Computed values

Task: estimate the transition-state theory on HSE06-D3(BJ)//r²SCAN+rVV10 result for the reaction MoCl5 → MoCl4* + Cl* on bare amorphous HfO2 (1.19 nm² cell, gas at 10 Pa) (remark: r2SCAN+rVV10 missed its lab check on sticking probabilities; an upper limit; no saddle was found; one patch of a glass that a learned potential made).
Answer: log10 of the net rate per site in s⁻¹ at 150 °C, for this reaction in the absence of competing ones 4.2, log10 of the net rate per site in s⁻¹ at 250 °C, for this reaction in the absence of competing ones 4.1, log10 of the net rate per site in s⁻¹ at 350 °C, for this reaction in the absence of competing ones 4.1 and log10 of the net rate per site in s⁻¹ at 450 °C, for this reaction in the absence of competing ones 4.1

Q: What does B3LYP-D4/C-PCM give for the first intermediate in the aqueous cleavage of the Ge-Ge bond of GeH2F-GeH3 (a cluster model of germanium) by OH⁻ (3 further explicit waters, etchant at 1 mol/L, associative path; at this point: adduct)?
A: The Ge–Ge_LG distance (LG: leaving group) is 2.432 Å, the length of the new Ge-O bond is 1.954 Å and the angle of the new bond relative to the bond to the leaving group is 98 deg.

Q: What does r2SCAN give for C_Y in monoclinic YAl3N4 (Cm) (an ordered alloy)?
A: The C–N nearest-neighbour bond length for charge +1 is 1.39 Å and the displacement of C from the lattice site in charge state +1 is 0.77 Å.

Task: estimate the transition-state theory on optB88-vdW//r²SCAN+rVV10 result for the reaction [O]* + Mo(CO)6 → [O]Mo(CO)5* + CO at a full inhibitor layer of CF3COOH (bound by CF3COOH → C2OF3* + O* + ½ H2; 3.4 per nm²) on W (110), bare (1.48 nm² cell, gas at 10 Pa) (remark: not checked against measurements; with estimated vibrations).
Answer: Arrhenius activation energy for product desorption into the gas phase at 250 °C 0.63 eV and base-10 logarithm of the product desorption rate constant in s⁻¹ at 250 °C 11.9

Q: What does rev-vdW-DF2//r²SCAN+rVV10 give for the reaction H* + H* → H2(g) (recombinative desorption) at the two atoms of one dimer (Si-H and Si-H) on H-covered, 2×1-reconstructed Si0.5Ge0.5(001) surface (2.46 nm² cell) (remark: not checked against measurements; one random arrangement of the alloy)?
A: The reaction energy to the separated products is 1.86 eV, the reaction energy ΔE before by-product desorption, products adsorbed is 1.81 eV and the energy required to desorb the gaseous product is 0.06 eV.

Task: estimate the rev-vdW-DF2 result for the loss of one H atom from adsorbed HCO to the Ni(111) surface, leaving CO* and H* (remark: this method missed its lab check).
Answer: energy barrier for the surface reaction from the adsorbed initial state 0.21 eV

Task: estimate the B2GP-PLYP-D3(BJ)//ωB97X-D3(BJ) result for the gas-phase dissociative electron attachment e⁻ + CMe2 → CMe⁻ + CH3 (remark: not checked against measurements; a ground state's spin is unsure).
Answer: thermodynamic energy threshold E_thr at 0 K 2.95 eV

Q: What does r²SCAN+rVV10 give for a 2-atom Pt cluster on Mo(110) (lowest flat-lying form)?
A: The minimum Pt–Pt distance within the cluster is 2.82 Å, the shortest distance to a surface Mo atom is 2.50 Å, the Σq_Bader over the cluster atoms is -1.53 e, the net Hirshfeld spin moment of the cluster is 0.0 Bohr magnetons and the adhesion energy of the cluster to the support, without cluster relaxation energy (positive = attractive) is 11.13 eV.